Simulation summary

Crystal, System, Method, Remark, Result
amorphous HfO2 with 6.7 OH per 100 Å² of surface, "diethylzinc adsorbed on a full inhibitor layer of aniline (bound by aniline + OH* → C6H6N* + H2O; 4.2 per nm²), less one molecule per cell,, 1.19 nm² supercell, gas pressure 10 Pa", transition-state theory on rev-vdW-DF2//r2SCAN+rVV10, not checked against measurements; one patch of a glass that a learned potential made; with estimated vibrations, "log₁₀ of the equilibrium fractional surface coverage of the undissociated molecule at 250 °C, reactions excluded -8.3"
amorphous SiO2 with 4.1 OH per 100 Å² of surface, "bis(1-dimethylamino-2-propoxo)nickel adsorbed on a full inhibitor layer of (dimethylamino)trimethylsilane (bound by SiMe3(NMe2) + H* → SiC3H9* + C2H7N; 2.8 per nm²), 1.45 nm² supercell, gas pressure 10 Pa", transition-state theory on r2SCAN+rVV10, not checked against measurements; crowded by its periodic images; one patch of a glass that a learned potential made; the slab has a lower form; with estimated vibrations, "log₁₀ of the equilibrium fractional surface coverage of the undissociated molecule at 250 °C, reactions excluded -10.2"
bare Ru(0001), "bis(cyclopentadienyl)dimethylhafnium adsorbed on a full inhibitor layer of bis(dimethylamino)dimethylsilane (bound by SiMe2(NMe2)2 → SiC6H17N2* + ½ H2; 1.9 per nm²), less one molecule per cell,, 1.57 nm² cell, gas at 10 Pa", transition-state theory on optB88-vdW//r2SCAN+rVV10, not checked against measurements; with estimated vibrations, "log₁₀ of the equilibrium fractional surface coverage of the undissociated molecule at 250 °C, reactions excluded -2.6"
"NH/TiN(111) (1 ML, adsorbed at the next-layer N sites)", "MoF6 adsorbed, 0.93 nm² supercell, gas pressure 10 Pa", transition-state theory on optB88-vdW//r2SCAN+rVV10, not checked against measurements; crowded by its periodic images; the adsorbed molecule is an ion, "log₁₀ of the equilibrium fractional surface coverage of the undissociated molecule at 250 °C, reactions excluded 0.0"
bare Cu(111), "tricarbonyl(trimethylenemethane)ruthenium adsorbed on a full inhibitor layer of 2,2,6,6-tetramethyl-3,5-heptanedione (enol) (bound by Hthd → C11H19O2* + ½ H2; 1.3 per nm²), less one molecule per cell,, 1.48 nm² cell, gas at 10 Pa", transition-state theory on rev-vdW-DF2//r2SCAN+rVV10, "not checked against measurements; the inhibitors move aside, over an unknown barrier; with estimated vibrations", "log₁₀ of the equilibrium fractional surface coverage of the undissociated molecule at 250 °C, reactions excluded -7.3"
clean W(110), "tris(cyclopentadienyl)lanthanum adsorbed on a full inhibitor layer of butanethiol (bound by BuSH → C4H9S* + ½ H2; 6.1 per nm²), 1.48 nm² supercell, gas pressure 10 Pa", transition-state theory on rev-vdW-DF2//r2SCAN+rVV10, not checked against measurements; with estimated vibrations, "log₁₀ of the equilibrium fractional surface coverage of the undissociated molecule at 250 °C, reactions excluded -9.3"
amorphous Si3N4 with 4.3 NH2 and 4.3 NH per nm², "(cyclopentadienyl)tris(dimethylamido)hafnium adsorbed, 1.16 nm² cell, gas at 10 Pa", transition-state theory on optB88-vdW//r2SCAN+rVV10, "not checked against measurements; a lower, reacted state exists; one patch of a glass that a learned potential made; the slab has a lower form", "log₁₀ of the equilibrium fractional surface coverage of the undissociated molecule at 250 °C, reactions excluded -3.9"
clean Mo(110), "MoCl5 adsorbed on a full inhibitor layer of (dimethylamino)dimethyl(3,3,3-trifluoropropyl)silane (bound by SiMe2(C2H4CF3)(NMe2) → SiC7H15NF3* + ½ H2; 2.0 per nm²), 1.54 nm² supercell, gas pressure 10 Pa", transition-state theory on rev-vdW-DF2//r2SCAN+rVV10, "not checked against measurements; the adsorbed precursor is ionized, so this holds only at about one per cell; with estimated vibrations", "log₁₀ of the equilibrium fractional surface coverage of the undissociated molecule at 400 °C, reactions excluded -1.4"
"native oxide of molybdenum, modeled as amorphous MoO3 with 4.1 OH per nm²", "tricarbonyl(trimethylenemethane)ruthenium adsorbed on a full inhibitor layer of ethanol (bound by EtOH + OH* → C2H5O* + H2O; 3.4 per nm²), 1.46 nm² supercell, gas pressure 10 Pa", transition-state theory on optB88-vdW//r2SCAN+rVV10, not checked against measurements; one patch of a glass that a learned potential made; with estimated vibrations, "log₁₀ of the equilibrium fractional surface coverage of the undissociated molecule at 250 °C, reactions excluded -5.3"